Task: estimate the r2SCAN+U shifted to the HSE06 gap result for Mg1 O7 P2 V1 (space group C2).
Answer: absorption threshold for vertical transitions at α = 1 μm⁻¹ 4.58 eV, calculated absorption edge offset above Eg 0.36 eV, absorption threshold for vertical transitions at α = 10 μm⁻¹ 7.99 eV, direct contribution to the absorption coefficient at 589 nm 0.00 per μm and ideal solar cell efficiency for a 0.5 μm thick absorber with direct absorption only 0.0 %

Q: What does r2SCAN+rVV10 give for C8H10FNO4 (space group C2)?
A: The conduction-band effective mass is 4.00 m0.

Task: estimate the r2SCAN result for the calcium aluminum osmium oxide CaAlOsO6 (space group P-31c).
Answer: volume per atom 12 A^3/atom

Q: What does r2SCAN shifted to the HSE06 gap give for Li3Tl(NO3)4 (space group R32)?
A: The refractive index perpendicular to the c axis at 589 nm is 1.92 and the refractive index for 589 nm light polarised parallel to the c-axis is 1.55.

Q: What does r2SCAN give for MgSc2S3 (space group Pnma)?
A: The bare plasma frequency ωpl is 3.94 eV, the √⟨v_F²⟩ is 5.46 ×10⁵ m/s, the figure of merit ρ0λ is 18.3 ×10⁻¹⁶ Ω m², the minimum plasma frequency is 2.65 eV, the largest principal plasma frequency is 5.02 eV and the ρ0λ along the best axis is 12.6 ×10⁻¹⁶ Ω m².

Task: estimate the HSE06 result for T′-praseodymium cuprate (space group I4/mmm) (remark: 4f levels left out).
Answer: calculated bandgap 2.3 eV

Task: estimate the r2SCAN result for intermetallic Hf2Ni9Ga (space group P4/mmm).
Answer: absolute value of the nuclear quadrupole coupling constant of gallium 1.04 MHz and maximum gallium nuclear quadrupole resonance (NQR) frequency 0.518 MHz

Task: estimate the HSE06 result for Rb3 S2 Ta1 Te2 (space group Fmm2).
Answer: calculated Eg (direct) 2.52 eV, calculated energy gap including spin-orbit interaction 2.44 eV and calculated min. direct gap (incl. SOC) 2.44 eV

Q: What does r2SCAN give for Mg2Cu3Zn (space group R-3m)?
A: The R at λ = 450 nm is 59 %, the R at λ = 550 nm is 74 %, the R at λ = 633 nm is 78 % and the R at λ = 650 nm is 79 %.

Q: What does r2SCAN give for the zinc technetium fluoride ZnTcF6 (space group R-3)?
A: The calculated bandgap is 2.6 eV.

Q: What does r2SCAN give for intermetallic Sc3Ir4Ga (space group R-3m)?
A: The optical absorption per unit volume of a small spherical particle in water between 400 and 700 nm is 18 μm²/μm³ and the optical absorption per unit volume of a small spherical particle in water between 700 and 1350 nm is 4.4 μm²/μm³.

Q: What does r2SCAN shifted to the HSE06 gap give for Ge1 O14 Ti3 Y4 (space group R-3m)?
A: The static index of refraction (electronic only) is 2.11, the electronic dielectric constant is 4.47, the RI at 589 nm is 2.17, the optical birefringence (λ → ∞) is 0.013, the optical anisotropy Δn (589 nm) is 0.012 and the νd is 29.